[DFT-PBEsol] BaSrCa3Te5 (space group No. 8): volumetric mass density = 4.777 g/cm³, mean nearest-neighbour distance = 3.187 Å, a-axis lattice constant = 15.21 Å, unit cell dimension b = 4.590 Å, unit cell dimension c = 11.26 Å, angle β between the conventional lattice vectors a and c = 119.6 degrees
[DFT-PBEsol] In4Sn3GeBi4 (space group No. 8): volumetric mass density = 8.822 g/cm³, mean nearest-neighbour distance = 3.168 Å, a-axis lattice constant = 10.06 Å, unit cell dimension b = 10.20 Å, unit cell dimension c = 6.819 Å, angle β between the conventional lattice vectors a and c = 112.0 degrees